Calculated properties

crystal & space group & case & functional & result \\
\hline
Ca2Al3 & Fdd2 & (100) surface, 7.6 Å film & r²SCAN & density of states within about 0.2 eV of the Fermi energy 0.626 states/eV per atom \\
Hg2Mg2S3Te & P4mm & - & HSE06 & computed band-gap energy 0.00 eV \\